Relaxed structures from a DFT study of Ti(N(CH3)2)2Cl2 adsorbed on Si-terminated C49-TiSi2(021) (axes a < c < b)

They can include metastable forms and reference structures, such as a clean host or a free molecule. Learned potentials proposed many of the starting structures, and made any amorphous part.

A slab (C4Cl2H12N2Si60Ti31), relaxed in rev-vdW-DF2 with the first 50 atoms held:
111
Lattice="11.7086 0 0 -1.6479 11.592 0 0 0 25" pbc="T T F"
Si 1.822 2.099 6
Si 10.859 4.418 6
Si 8.188 6.736 6
Si 5.517 9.055 6
Si 2.845 11.373 6
Si 8.806 2.053 6.371
Si 6.135 4.371 6.371
Si 3.464 6.689 6.371
Si 0.793 9.008 6.371
Si 9.83 11.326 6.371
Ti 7.108 0.096 7.026
Ti 4.437 2.414 7.026
Ti 1.766 4.732 7.026
Ti -0.906 7.051 7.026
Ti 8.132 9.369 7.026
Ti 11.299 2.226 7.299
Ti 8.627 4.544 7.299
Ti 5.956 6.863 7.299
Ti 3.285 9.181 7.299
Ti 0.614 11.499 7.299
Si 9.6 0.269 7.954
Si 6.929 2.587 7.954
Si 4.258 4.906 7.954
Si 1.586 7.224 7.954
Si -1.085 9.543 7.954
Si 4.876 0.222 8.325
Si 2.205 2.541 8.325
Si -0.466 4.859 8.325
Si 8.571 7.177 8.325
Si 5.9 9.496 8.325
Si 0.732 0.844 9.162
Si 9.77 3.162 9.162
Si 7.098 5.481 9.162
Si 4.427 7.799 9.162
Si 1.756 10.117 9.162
Si 7.717 0.797 9.533
Si 5.045 3.115 9.533
Si 2.374 5.434 9.533
Si -0.297 7.752 9.533
Si 8.74 10.07 9.533
Ti 3.347 1.158 10.188
Ti 0.676 3.477 10.188
Ti 9.713 5.795 10.188
Ti 7.042 8.114 10.188
Ti 4.371 10.432 10.188
Ti 10.209 0.97 10.46
Ti 7.538 3.289 10.46
Ti 4.866 5.607 10.46
Ti 2.195 7.926 10.46
Ti -0.476 10.244 10.46
Si 5.846 1.337 11.137
Si 3.169 3.66 11.127
Si 0.499 5.97 11.128
Si 9.541 8.299 11.142
Si 6.859 10.612 11.154
Si 1.147 1.321 11.507
Si 10.187 3.618 11.499
Si 7.482 5.899 11.483
Si 4.785 8.246 11.48
Si 2.152 10.595 11.497
Si 8.697 1.917 12.31
Si 6.014 4.221 12.307
Si 0.674 8.89 12.321
Si 9.742 11.207 12.32
Si 3.352 6.568 12.37
Si 3.912 1.845 12.778
Si 1.254 4.137 12.805
Si 10.301 6.44 12.783
Si 7.641 8.8 12.837
Si 4.924 11.111 12.895
Ti 11.257 2.168 13.322
Ti 8.592 4.435 13.295
Ti 5.886 6.791 13.275
Ti 3.189 9.133 13.288
Ti 0.564 11.443 13.328
Ti 6.44 2.086 13.621
Ti 3.813 4.363 13.585
Ti 1.114 6.673 13.593
Ti 7.51 11.335 13.576
Ti 10.155 8.977 13.659
Si 8.269 6.829 14.202
Si 4.71 0.194 14.341
Si -0.543 4.74 14.348
Si 5.661 9.212 14.28
Si 2.139 2.461 14.362
Si 8.884 2.138 14.626
Si 0.909 9.098 14.634
Si 9.932 11.438 14.627
Si 6.225 4.508 14.739
Si 3.45 6.79 14.783
Cl 9.444 7.801 15.829
Ti 5.575 6.995 16.061
N 5.719 9.255 16.128
H 7.824 9.593 16.222
H 3.603 9.393 16.422
N 6.296 4.961 16.545
H 8.379 5.403 16.631
H 4.495 10.941 16.569
C 4.529 9.858 16.783
C 6.912 9.856 16.766
H 6.813 10.957 16.782
H 4.319 4.211 16.861
C 7.604 4.902 17.226
H 5.631 3.069 17.268
C 5.322 4.13 17.303
H 7.915 3.852 17.368
H 6.994 9.495 17.804
H 4.602 9.699 17.867
H 7.527 5.392 18.21
H 5.282 4.475 18.345
Cl 5.062 7.15 18.3

A slab (C4Cl2H12N2Si60Ti31), relaxed in rev-vdW-DF2 with the first 50 atoms held:
111
Lattice="11.7086 0 0 -1.6479 11.592 0 0 0 25" pbc="T T F"
Si 1.822 2.099 6
Si 10.859 4.418 6
Si 8.188 6.736 6
Si 5.517 9.055 6
Si 2.845 11.373 6
Si 8.806 2.053 6.371
Si 6.135 4.371 6.371
Si 3.464 6.689 6.371
Si 0.793 9.008 6.371
Si 9.83 11.326 6.371
Ti 7.108 0.096 7.026
Ti 4.437 2.414 7.026
Ti 1.766 4.732 7.026
Ti -0.906 7.051 7.026
Ti 8.132 9.369 7.026
Ti 11.299 2.226 7.299
Ti 8.627 4.544 7.299
Ti 5.956 6.863 7.299
Ti 3.285 9.181 7.299
Ti 0.614 11.499 7.299
Si 9.6 0.269 7.954
Si 6.929 2.587 7.954
Si 4.258 4.906 7.954
Si 1.586 7.224 7.954
Si -1.085 9.543 7.954
Si 4.876 0.222 8.325
Si 2.205 2.541 8.325
Si -0.466 4.859 8.325
Si 8.571 7.177 8.325
Si 5.9 9.496 8.325
Si 0.732 0.844 9.162
Si 9.77 3.162 9.162
Si 7.098 5.481 9.162
Si 4.427 7.799 9.162
Si 1.756 10.117 9.162
Si 7.717 0.797 9.533
Si 5.045 3.115 9.533
Si 2.374 5.434 9.533
Si -0.297 7.752 9.533
Si 8.74 10.07 9.533
Ti 3.347 1.158 10.188
Ti 0.676 3.477 10.188
Ti 9.713 5.795 10.188
Ti 7.042 8.114 10.188
Ti 4.371 10.432 10.188
Ti 10.209 0.97 10.46
Ti 7.538 3.289 10.46
Ti 4.866 5.607 10.46
Ti 2.195 7.926 10.46
Ti -0.476 10.244 10.46
Si 5.85 1.344 11.146
Si 3.167 3.667 11.119
Si 0.495 5.969 11.134
Si 9.534 8.285 11.135
Si 6.879 10.607 11.12
Si 1.129 1.318 11.5
Si 10.157 3.626 11.519
Si 7.503 5.93 11.519
Si 4.841 8.259 11.499
Si 2.133 10.553 11.497
Si 8.678 1.926 12.325
Si 6.028 4.225 12.325
Si 3.362 6.563 12.312
Si 0.671 8.868 12.325
Si 9.719 11.207 12.313
Si 3.892 1.878 12.815
Si 1.247 4.137 12.801
Si 10.278 6.447 12.805
Si 7.615 8.771 12.802
Si 5.006 11.073 12.815
Ti 11.25 2.17 13.321
Ti 5.907 6.806 13.32
Ti 3.249 9.082 13.322
Ti 0.52 11.45 13.323
Ti 8.568 4.475 13.38
Ti 3.792 4.369 13.582
Ti 1.114 6.669 13.606
Ti 10.14 8.996 13.607
Ti 7.486 11.325 13.582
Ti 6.473 2.061 13.689
Si 2.989 11.538 14.051
Si -0.552 4.748 14.343
Si 8.473 7.076 14.346
Si 2.089 2.467 14.373
Si 5.843 9.37 14.373
Si 3.545 6.778 14.628
Si 0.855 9.08 14.642
Si 9.905 11.418 14.629
Si 9 2.171 14.747
Si 6.225 4.579 14.747
Cl 5.576 1.023 16.042
Ti 7.09 2.774 16.481
N 9.114 2.236 16.634
N 6.262 4.697 16.635
H 8.614 0.169 16.782
H 4.289 3.901 16.768
H 9.853 4.215 16.84
H 8.114 5.708 16.863
H 10.324 0.555 17.109
H 4.42 5.647 17.102
H 11.043 2.939 17.183
C 4.915 4.671 17.248
H 6.678 6.71 17.173
C 9.286 0.903 17.255
C 9.982 3.225 17.298
C 7.108 5.702 17.302
H 9.058 0.962 18.328
H 4.999 4.452 18.322
H 9.727 3.276 18.368
H 7.178 5.465 18.376
Cl 6.86 2.512 18.761

A slab (C4Cl2H12N2Si60Ti31), relaxed in rev-vdW-DF2 with the first 50 atoms held:
111
Lattice="11.7086 0 0 -1.6479 11.592 0 0 0 25" pbc="T T F"
Si 1.822 2.099 6
Si 10.859 4.418 6
Si 8.188 6.736 6
Si 5.517 9.055 6
Si 2.845 11.373 6
Si 8.806 2.053 6.371
Si 6.135 4.371 6.371
Si 3.464 6.689 6.371
Si 0.793 9.008 6.371
Si 9.83 11.326 6.371
Ti 7.108 0.096 7.026
Ti 4.437 2.414 7.026
Ti 1.766 4.732 7.026
Ti -0.906 7.051 7.026
Ti 8.132 9.369 7.026
Ti 11.299 2.226 7.299
Ti 8.627 4.544 7.299
Ti 5.956 6.863 7.299
Ti 3.285 9.181 7.299
Ti 0.614 11.499 7.299
Si 9.6 0.269 7.954
Si 6.929 2.587 7.954
Si 4.258 4.906 7.954
Si 1.586 7.224 7.954
Si -1.085 9.543 7.954
Si 4.876 0.222 8.325
Si 2.205 2.541 8.325
Si -0.466 4.859 8.325
Si 8.571 7.177 8.325
Si 5.9 9.496 8.325
Si 0.732 0.844 9.162
Si 9.77 3.162 9.162
Si 7.098 5.481 9.162
Si 4.427 7.799 9.162
Si 1.756 10.117 9.162
Si 7.717 0.797 9.533
Si 5.045 3.115 9.533
Si 2.374 5.434 9.533
Si -0.297 7.752 9.533
Si 8.74 10.07 9.533
Ti 3.347 1.158 10.188
Ti 0.676 3.477 10.188
Ti 9.713 5.795 10.188
Ti 7.042 8.114 10.188
Ti 4.371 10.432 10.188
Ti 10.209 0.97 10.46
Ti 7.538 3.289 10.46
Ti 4.866 5.607 10.46
Ti 2.195 7.926 10.46
Ti -0.476 10.244 10.46
Si 5.844 1.333 11.145
Si 3.174 3.655 11.127
Si 0.496 5.98 11.143
Si 6.865 10.607 11.146
Si 9.541 8.293 11.159
Si 1.152 1.323 11.505
Si 10.18 3.623 11.495
Si 7.469 5.904 11.488
Si 4.811 8.268 11.501
Si 2.164 10.589 11.508
Si 8.701 1.912 12.315
Si 6.013 4.229 12.31
Si 3.349 6.574 12.322
Si 0.682 8.884 12.312
Si 9.736 11.221 12.318
Si 3.926 1.826 12.813
Si 1.271 4.141 12.794
Si 7.619 8.765 12.837
Si 10.29 6.453 12.894
Si 4.944 11.076 12.856
Ti 11.252 2.18 13.308
Ti 8.579 4.421 13.292
Ti 5.84 6.783 13.318
Ti 3.219 9.129 13.314
Ti 0.571 11.449 13.326
Ti 6.453 2.076 13.635
Ti 3.794 4.385 13.585
Ti 1.15 6.674 13.621
Ti 10.165 9.041 13.613
Ti 7.491 11.313 13.603
Si 8.234 6.795 14.266
Si 4.778 0.138 14.363
Si 2.137 2.462 14.36
Si -0.5 4.71 14.352
Si 5.797 9.317 14.391
Si 8.892 2.134 14.629
Si 0.891 9.105 14.617
Si 9.923 11.494 14.619
Si 6.212 4.513 14.694
Si 3.55 6.783 14.775
H 8.352 9.305 15.805
H 10.017 8.545 15.888
N 8.365 7.189 16.046
Ti 6.015 7.256 16.155
C 8.959 8.52 16.268
H 8.854 5.191 16.624
N 3.852 7.097 16.607
H 3.677 9.227 16.578
H 10.199 6.357 16.729
C 9.114 6.222 16.884
H 3.565 5.014 16.986
Cl 6.268 5.031 17.082
H 2.191 8.351 17.056
C 3.293 8.363 17.136
H 9.028 8.742 17.344
C 3.313 5.984 17.429
H 2.213 6.066 17.484
H 8.87 6.402 17.943
Cl 6.334 8.554 18.011
H 3.581 8.472 18.192
H 3.733 6.038 18.445

A slab (C4Cl2H12N2Si60Ti31), relaxed in rev-vdW-DF2 with the first 50 atoms held:
111
Lattice="11.7086 0 0 -1.6479 11.592 0 0 0 25" pbc="T T F"
Si 1.822 2.099 6
Si 10.859 4.418 6
Si 8.188 6.736 6
Si 5.517 9.055 6
Si 2.845 11.373 6
Si 8.806 2.053 6.371
Si 6.135 4.371 6.371
Si 3.464 6.689 6.371
Si 0.793 9.008 6.371
Si 9.83 11.326 6.371
Ti 7.108 0.096 7.026
Ti 4.437 2.414 7.026
Ti 1.766 4.732 7.026
Ti -0.906 7.051 7.026
Ti 8.132 9.369 7.026
Ti 11.299 2.226 7.299
Ti 8.627 4.544 7.299
Ti 5.956 6.863 7.299
Ti 3.285 9.181 7.299
Ti 0.614 11.499 7.299
Si 9.6 0.269 7.954
Si 6.929 2.587 7.954
Si 4.258 4.906 7.954
Si 1.586 7.224 7.954
Si -1.085 9.543 7.954
Si 4.876 0.222 8.325
Si 2.205 2.541 8.325
Si -0.466 4.859 8.325
Si 8.571 7.177 8.325
Si 5.9 9.496 8.325
Si 0.732 0.844 9.162
Si 9.77 3.162 9.162
Si 7.098 5.481 9.162
Si 4.427 7.799 9.162
Si 1.756 10.117 9.162
Si 7.717 0.797 9.533
Si 5.045 3.115 9.533
Si 2.374 5.434 9.533
Si -0.297 7.752 9.533
Si 8.74 10.07 9.533
Ti 3.347 1.158 10.188
Ti 0.676 3.477 10.188
Ti 9.713 5.795 10.188
Ti 7.042 8.114 10.188
Ti 4.371 10.432 10.188
Ti 10.209 0.97 10.46
Ti 7.538 3.289 10.46
Ti 4.866 5.607 10.46
Ti 2.195 7.926 10.46
Ti -0.476 10.244 10.46
Si 5.848 1.317 11.139
Si 3.177 3.668 11.14
Si 0.498 5.981 11.123
Si 9.538 8.287 11.128
Si 6.857 10.61 11.134
Si 1.109 1.294 11.506
Si 10.176 3.635 11.502
Si 7.501 5.952 11.511
Si 4.833 8.262 11.507
Si 2.159 10.562 11.489
Si 8.707 1.937 12.312
Si 6.017 4.252 12.291
Si 3.365 6.554 12.325
Si 0.694 8.881 12.32
Si 9.707 11.188 12.317
Si 3.965 1.847 12.799
Si 1.227 4.202 12.814
Si 10.288 6.462 12.803
Si 7.63 8.77 12.773
Si 4.957 11.093 12.896
Ti 8.594 4.497 13.303
Ti 5.907 6.803 13.328
Ti 3.244 9.115 13.33
Ti 0.567 11.418 13.305
Ti 11.189 2.178 13.355
Ti 6.472 2.095 13.581
Ti 1.114 6.69 13.61
Ti 10.159 8.989 13.606
Ti 7.481 11.306 13.601
Ti 3.825 4.331 13.651
Si 1.944 2.281 14.064
Si 8.471 7.08 14.347
Si 5.861 9.331 14.34
Si 4.724 0.147 14.408
Si -0.575 4.777 14.367
Si 8.832 2.124 14.642
Si 3.546 6.806 14.63
Si 0.882 9.107 14.637
Si 9.897 11.386 14.638
Si 6.295 4.498 14.706
Cl 3.358 3.315 16.091
Ti 5.54 2.354 16.159
N 4.654 0.298 16.281
H 2.577 0.789 16.46
N 6.376 4.486 16.548
H 4.906 10.921 16.471
H 8.438 3.928 16.602
H 3.479 9.848 16.66
H 4.504 5.46 16.884
H 1.353 10.72 16.943
C 3.889 10.851 16.878
C 3.34 0.179 16.955
H 8.108 5.649 16.956
C 7.742 4.616 17.101
C 5.512 5.415 17.307
H 5.944 6.431 17.294
Cl 6.869 1.786 17.911
H 3.443 0.501 18.005
H 3.938 10.998 17.966
H 7.73 4.377 18.174
H 5.446 5.074 18.354

A slab (C4Cl2H12N2Si60Ti31), relaxed in rev-vdW-DF2 with the first 50 atoms held:
111
Lattice="11.7086 0 0 -1.6479 11.592 0 0 0 25" pbc="T T F"
Si 1.822 2.099 6
Si 10.859 4.418 6
Si 8.188 6.736 6
Si 5.517 9.055 6
Si 2.845 11.373 6
Si 8.806 2.053 6.371
Si 6.135 4.371 6.371
Si 3.464 6.689 6.371
Si 0.793 9.008 6.371
Si 9.83 11.326 6.371
Ti 7.108 0.096 7.026
Ti 4.437 2.414 7.026
Ti 1.766 4.732 7.026
Ti -0.906 7.051 7.026
Ti 8.132 9.369 7.026
Ti 11.299 2.226 7.299
Ti 8.627 4.544 7.299
Ti 5.956 6.863 7.299
Ti 3.285 9.181 7.299
Ti 0.614 11.499 7.299
Si 9.6 0.269 7.954
Si 6.929 2.587 7.954
Si 4.258 4.906 7.954
Si 1.586 7.224 7.954
Si -1.085 9.543 7.954
Si 4.876 0.222 8.325
Si 2.205 2.541 8.325
Si -0.466 4.859 8.325
Si 8.571 7.177 8.325
Si 5.9 9.496 8.325
Si 0.732 0.844 9.162
Si 9.77 3.162 9.162
Si 7.098 5.481 9.162
Si 4.427 7.799 9.162
Si 1.756 10.117 9.162
Si 7.717 0.797 9.533
Si 5.045 3.115 9.533
Si 2.374 5.434 9.533
Si -0.297 7.752 9.533
Si 8.74 10.07 9.533
Ti 3.347 1.158 10.188
Ti 0.676 3.477 10.188
Ti 9.713 5.795 10.188
Ti 7.042 8.114 10.188
Ti 4.371 10.432 10.188
Ti 10.209 0.97 10.46
Ti 7.538 3.289 10.46
Ti 4.866 5.607 10.46
Ti 2.195 7.926 10.46
Ti -0.476 10.244 10.46
Si 5.847 1.318 11.139
Si 3.177 3.668 11.141
Si 0.498 5.981 11.123
Si 9.538 8.287 11.128
Si 6.857 10.611 11.134
Si 1.11 1.296 11.507
Si 10.176 3.635 11.502
Si 7.501 5.952 11.511
Si 4.833 8.262 11.507
Si 2.159 10.563 11.489
Si 8.708 1.937 12.312
Si 6.017 4.253 12.291
Si 3.366 6.553 12.326
Si 0.695 8.882 12.32
Si 9.707 11.189 12.317
Si 3.965 1.847 12.801
Si 1.227 4.202 12.813
Si 10.289 6.463 12.803
Si 7.63 8.771 12.773
Si 4.957 11.094 12.897
Ti 8.595 4.497 13.301
Ti 5.908 6.804 13.329
Ti 3.244 9.115 13.331
Ti 0.567 11.419 13.305
Ti 11.19 2.178 13.355
Ti 6.473 2.096 13.581
Ti 1.114 6.691 13.61
Ti 10.16 8.989 13.606
Ti 7.481 11.306 13.601
Ti 3.826 4.331 13.655
Si 1.944 2.284 14.068
Si 8.471 7.079 14.346
Si 5.861 9.332 14.341
Si 4.725 0.149 14.409
Si -0.574 4.777 14.367
Si 8.832 2.124 14.641
Si 3.547 6.806 14.63
Si 0.882 9.107 14.637
Si 9.896 11.386 14.638
Si 6.301 4.499 14.706
Cl 3.379 3.328 16.109
Ti 5.548 2.354 16.162
N 4.652 0.303 16.282
H 2.578 0.807 16.458
N 6.388 4.487 16.547
H 4.899 10.916 16.476
H 8.449 3.924 16.596
H 3.467 9.85 16.661
H 4.522 5.471 16.887
H 1.341 10.733 16.936
C 3.881 10.851 16.881
C 3.336 0.19 16.953
H 8.124 5.644 16.952
C 7.757 4.612 17.097
C 5.532 5.423 17.307
H 5.969 6.438 17.287
Cl 6.88 1.78 17.909
H 3.438 0.508 18.003
H 3.928 10.997 17.969
H 7.747 4.374 18.17
H 5.468 5.087 18.355
